Simulation summary

| Crystal | Space group | System | Theory | Remark | Formation enthalpy [eV] |
|---|---|---|---|---|---|
| indium monoantimonide | P3m1 | neutral vacancy on the In sublattice, In-rich case, periodic cell with 36 atoms | DFT-PBE | - | 2.3 |
| LiSiNO | Pca21 | neutral vacancy on the N sublattice, supercell size: 32 atoms, reference: pure elements | PW91 | doubtful: it includes the strain energy of another functional's geometry | 5.5 |
| ScAlN2 | Pna21 | neutral N vacancy (site 1 of 2), 32-atom cell, from the pure elements | DFT-PBEsol | - | 4.4 |
| NbTi3O8 | Pmm2 | neutral O vacancy (site 5 of 6), 24-atom cell, from the pure elements | MACE-MPA-0 (machine-learned potential) | - | 5.8 |
| ordered Zn0.4Cd0.6S0.8Te0.2 | I-4m2 | neutral Te-on-Zn antisite defect, supercell size: 30 atoms, reference: pure elements | PET-OMat-S (machine-learned potential) | - | 2.9 |
| ordered AlP0.5As0.5 | P-4m2 | neutral Al-on-P antisite defect, supercell size: 32 atoms, reference: pure elements | PET-OMat-S (machine-learned potential) | - | 3.9 |
| NbZrN2 | Pmma | neutral vacancy on the N sublattice (next to 2 Nb and 4 Zr), supercell size: 32 atoms, reference: pure elements | PET-OMAD-S (machine-learned potential) | - | 3.0 |
| metallic silver | - | neutral native Ag interstitial, supercell size: 27 atoms, reference: pure elements | DFT-PBEsol | - | 5.1 |
| HfSiC2 | P3m1 | neutral Hf vacancy (site 1 of 3), 36-atom cell, from the pure elements | MACE-MPA-0+D3(BJ) (machine-learned potential) | - | 5.6 |
| half-Heusler NiScSb | - | neutral native Sb interstitial, supercell size: 24 atoms, reference: pure elements | DFT-PBEsol | - | 5.2 |
| willemite-II trisilicon tetranitride | - | neutral native N interstitial, N-rich case, periodic cell with 28 atoms | SevenNet-0 (machine-learned potential) | - | 4.4 |
| TaSiC2 | P3m1 | neutral vacancy on the C sublattice (site 6 of 6), supercell size: 36 atoms, reference: pure elements | DFT-PBE | - | 1.1 |
| CsB3C5 | Amm2 | neutral C-on-B antisite (next to 2 B and 1 C), 36-atom cell, from the pure elements | DFT-PBEsol | - | -1.8 |
| α-LiAlO2 | R-3m | neutral O vacancy, under -0.75% of biaxial strain in the (0001) plane ({111} on the underlying cubic axes), 28-atom cell, from the pure elements | r²SCAN+D4 | doubtful: it includes the strain energy of another functional's geometry | 7.6 |
| ordered In0.4Al0.6As | Cm | neutral vacancy on the In sublattice (site 2 of 2), supercell size: 30 atoms, reference: pure elements | DFT-PBEsol | doubtful | 2.9 |
| ZnNi4Zr | F-43m | neutral Zr-on-Zn antisite defect, supercell size: 24 atoms, reference: pure elements | PET-MAD-S 1.6 (machine-learned potential) | - | -0.1 |